pristine molybdenum (110) substrate, surface Mo atom (bonded to 10 Mo, and to C of the adsorbate; level with the adsorbate-free surface's top heavy atom; one of 2 alike) beside intact adsorbed PhSH, areal coverage of 0.89 per square nanometer
functional: RPBE ΔSCF on r2SCAN+rVV10 geometries
remark: its lab check passed, but had no case like this; at best metastable, as a reacted form is lower
E_B(Mo 3d5/2) (E_F = 0, calibrated to one experimental line): 227.69 eV
Mo 3d5/2 CLS relative to the substrate component: -0.20 eV